Calculated properties

GaAlAsP in Cm, #8 by SevenNet-0 (machine-learned potential) → formation energy per atom -0.49 eV per atom
CsCd4As3 in R-3m by PET-OMAD-S (machine-learned potential) → formation energy per atom -0.22 eV per atom
Hf2Ti2NbN5 in Imm2 by SevenNet-0 (machine-learned potential) → formation energy per atom -1.64 eV per atom
PtCuSn2 in Pnnm, #58 by PET-OMat-S (machine-learned potential) → formation energy per atom -0.34 eV per atom
Ni2SeS in P-6m2 by RPBE (remark: doubtful: it includes the strain energy of another functional's geometry) → formation energy per atom -0.14 eV per atom
NaLi3TiSe4 in P-43m, #215 by DFT (r2SCAN) → formation energy per atom -1.37 eV per atom
Pt5NiSi3 in Amm2, #38 by DFT (PBEsol) → formation energy per atom -0.65 eV per atom
WMoN2 in P3m1, #156 by DFT (LDA) (remark: doubtful: it includes the strain energy of another functional's geometry) → formation energy per atom -0.76 eV per atom